Calculated properties

At the r2SCAN meta-GGA level, TiPd8Zn2 (C2/m) shows a DOS at EF of 0.56 per eV per atom.
According to r2SCAN+rVV10, NbVCSe2 (P3m1) has a DOS at EF of 0.21 per eV per atom.
According to r2SCAN+rVV10, Er6CoTe2 (Amm2) has a DOS at EF of 0.85 per eV per atom.
At the r2SCAN meta-GGA level, Y6ScIn2 (C2/m) shows a DOS at EF of 0.59 per eV per atom.
At the r2SCAN meta-GGA level, Fe2Co2NiIrAl2 (P-4m2) shows a DOS at EF of 0.37 per eV per atom.
At the r2SCAN meta-GGA level, PdCu6 (R-3m) shows a DOS at EF of 0.29 per eV per atom.
According to r2SCAN meta-GGA, Pd3Au2Al2 (C2/m) has a DOS at EF of 0.30 per eV per atom.
At the r2SCAN meta-GGA level, MoOs3 (P63/mmc) shows a DOS at EF of 0.77 per eV per atom.
According to r2SCAN meta-GGA, Au2GaGe (R3m) has a DOS at EF of 0.38 per eV per atom.
According to r2SCAN meta-GGA, Rh4Pd2In2C (P4/mmm) has a DOS at EF of 0.79 per eV per atom.
According to r2SCAN meta-GGA, Hf2MoFe5B2 (P4/mbm) has a DOS at EF of 0.30 per eV per atom.
At the r2SCAN+rVV10 level, La3Pt3Bi4 (I-43d) shows a DOS at EF of 0.76 per eV per atom.
According to r2SCAN meta-GGA, ScNiP (P2_1/m) has a DOS at EF of 0.18 per eV per atom.
According to r2SCAN meta-GGA, Ni2AsTe (P-6m2) has a DOS at EF of 0.61 per eV per atom.
At the r2SCAN meta-GGA level, CaNi5Ge3 (P4/mbm) shows a DOS at EF of 0.41 per eV per atom.
At the r2SCAN meta-GGA level, YIrGa5 (P4/mmm) shows a DOS at EF of 0.26 per eV per atom.